layered hexagonal (held flat) AlN with Sc on 33.3% of the cation sites, clamped to the wurtzite phase's (0001) plane at -2% biaxial strain, one quasi-random Al32Sc16N48 cell / DFT (PBEsol) (remark: not checked against measurements) / total energy difference with respect to the wurtzite-phase film: 330.1 meV per formula unit
layered hexagonal AlN co-doped with 16.7 cat% Mg and 8.33 cat% Ta, held flat, Al$_{36}$Mg$_8$Ta$_4$N$_{48}$ SQS supercell, one configuration, coherent with wurtzite (0001) at 0% biaxial strain / HSE06 on r²SCAN+rVV10 geometries (remark: not checked against measurements) / total energy difference with respect to the wurtzite-phase film: 318.0 meV per formula unit